r²SCAN run on tetragonal BaIr2B2 (space group I4/mmm) finished: magnetic moment per atom = 0.00 μB/atom
r2SCAN+U run on monoclinic Ca10Ti9H4O26 (space group Pm) finished: magnetic moment per atom = 0.00 μB/atom
r²SCAN run on Mg3BeGa5 (space group Pnma) finished: magnetic moment per atom = 0.00 μB/atom
vdW-DF-cx run on tetragonal RbTlPdI4 (space group P4/mmm) finished: magnetic moment per atom = 0.00 μB/atom
r²SCAN run on Zn5Al3CrTa3N12 (space group Pc) (remark: the magnetic order is undecided) finished: magnetic moment per atom = 0.17 μB/atom
r²SCAN run on monoclinic ordered Na0.4Li1.6O (space group C2/m) finished: magnetic moment per atom = 0.00 μB/atom
r²SCAN run on In2TiNb12O33 (space group Cmmm) finished: magnetic moment per atom = 0.00 μB/atom
r2SCAN+rVV10 run on hexagonal Ni3GeTe2 (space group P63/mmc) finished: magnetic moment per atom = 0.00 μB/atom
r²SCAN run on rhombohedral Zr2Be16Al (space group R3m) finished: magnetic moment per atom = 0.00 μB/atom
r2SCAN+U run on Fe2P2O7 (space group P-1) finished: magnetic moment per atom = 0.00 μB/atom
HSE run on alamosite (lead metasilicate) finished: magnetic moment per atom = 0.00 μB/atom
r²SCAN run on triclinic Na6LiAl3Ge2O12 (space group P1) finished: magnetic moment per atom = 0.00 μB/atom
r²SCAN run on rhombohedral GeOs4Te7 (space group R3) finished: magnetic moment per atom = 0.00 μB/atom
r²SCAN run on tetragonal BeAlCrO4 (space group P4122) finished: magnetic moment per atom = 0.00 μB/atom
r²SCAN run on Ti4Nb2SnB10S2 (space group P-3m1) finished: magnetic moment per atom = 0.00 μB/atom
r²SCAN run on tetragonal HfPt5Sb2 (space group I4/mmm) finished: magnetic moment per atom = 0.00 μB/atom
r²SCAN run on tetragonal BaPtAl4Si2 (space group P4/mmm) finished: magnetic moment per atom = 0.00 μB/atom
r²SCAN run on trigonal Ti9In4C6 (space group P3m1) finished: magnetic moment per atom = 0.00 μB/atom
r2SCAN+rVV10 run on orthorhombic InGa3Sb3As (space group Pmn21) finished: magnetic moment per atom = 0.00 μB/atom
HSE run on monoclinic Ho16Ga31Sb (space group Cm) (remark: 4f moments left out) finished: magnetic moment per atom = 0.00 μB/atom
r2SCAN+rVV10 run on tetragonal Mg4MnO4N (space group I4/mmm) finished: magnetic moment per atom = 0.00 μB/atom
HSE run on AgMg6ScS8 (space group Fm-3m) finished: magnetic moment per atom = 0.00 μB/atom
r²SCAN run on tetragonal CaCu3Zn3N (space group I4/mmm) finished: magnetic moment per atom = 0.00 μB/atom
r²SCAN run on TaIrSn (space group P42/mmc) finished: magnetic moment per atom = 0.00 μB/atom